1. intermetallic Pd4Ag (#166), (10-11) surface, 9.5 Å thick: DFT-HSE06 computed band gap 0.00 eV
2. AlB2-type NbB2 (#191), Y atom occupying a Nb lattice site (YNb), sublattice concentration 1/8: PET-OMat-S (machine-learned potential) substitution energy -0.10 eV
3. Li2CuO2 (lithium copper oxide) (#12), Mg atom occupying a Li lattice site (MgLi), sublattice concentration 1/12: PBE0 (remark: doubtful) computed widest gap near the Fermi level 2.035 eV
4. ZrTi2WN2 (zirconium titanium tungsten nitride) (#38), (010) surface, 13.8 Å thick: DFT-PBEsol density of states within about 0.2 eV of the Fermi level 0.739 states/eV per atom
5. TiTa2Si2 (titanium tantalum silicide) (#127), (100) surface, 13.2 Å thick: DFT-HSE06 (remark: doubtful: it includes the strain energy of another functional's geometry) surface energy 3.13 J/m²
6. T-YTaO4 (#88): DFT-r2SCAN density 7.472 g/cm³, mean distance to the nearest neighbour 1.959 Å, lattice constant a 5.203 Å, lattice constant c 10.96 Å, mean distance from Y to its 8 nearest neighbours 2.356 Å [experimental value: YTaO4 (phase not stated): density 7.5 g/cm³ (Nb-activated phosphor)]
7. D019 Ni3In, Co atom occupying a Ni lattice site (CoNi), sublattice concentration 1/18: DFT-HSE06 density of states within about 0.4 eV of the Fermi level 0.330 states/eV per atom, spin polarisation near the Fermi level -21.27 %, net spin moment of the cell 11.1 μB, largest spin moment on one atom 2.163 μB
8. In2B2As3Sb (Cm), (010) surface, 5.6 Å film: optB88-vdW computed band gap 0.00 eV
9. intermetallic FeCoSn4 (#97), (100) surface, 12.6 Å thick: DFT-HSE06 (remark: doubtful: it includes the strain energy of another functional's geometry) surface energy 0.84 J/m²
10. Ag2Te3 (silver telluride) (#71), (010) surface, 13.0 Å thick: r²SCAN+D3(BJ) (remark: doubtful) work function 3.85 eV
11. WMo5N3 (tungsten molybdenum nitride) (#156), neutral vacant N site (VN) (site 1 of 3), 36-atom cell, chemical potentials of the pure elements: DFT-PBEsol defect formation energy 1.58 eV
12. SrMnF6 (strontium manganese fluoride) (#166), (11-20) surface, 3.6 Å thick: DFT-PBEsol surface energy 0.21 J/m²
13. YSc6N7 (yttrium scandium nitride) (#71), neutral vacant Sc site (VSc) (site 1 of 3), 28-atom cell, chemical potentials of the pure elements: PET-OMat-S+D3(BJ) (machine-learned potential) defect formation energy 9.77 eV
14. intermetallic ZrNiCuAl (#216): r²SCAN+rVV10 density of states within about 0.2 eV of the Fermi level 0.418 states/eV per atom, mean Fermi velocity 3.904 10⁵ m/s
15. Mo4S4Se3Te (#8), neutral native Te interstitial (Te_i), supercell size: 24 atoms: GFN1-xTB (tight binding) computed widest gap near the Fermi level 0.487 eV, computed gap between filled and empty levels 0.487 eV
16. Bi2Se2Te, S substituting for Se (3-fold site) in a sheet, 7.14% S: DFT-PBEsol (remark: doubtful) electron affinity 4.55 eV